Calculated properties

At the PBEsol ΔSCF on r2SCAN+rVV10 geometries level, a surface Al atom (bonded to 4 O, and to F of the adsorbate; 1.1 Å below the adsorbate-free surface's top heavy atom) beside reacted WF6 (split into F5W (on Al and O) and F (on Al)) on clean amorphous Al2O3 surface (coverage 0.90 per nm²) (remark: its lab check passed, but had no case like this; one small patch, and a learned potential made the glass; other products may be lower) shows a ΔEB(Al 2p3/2) relative to the substrate line of 0.45 eV.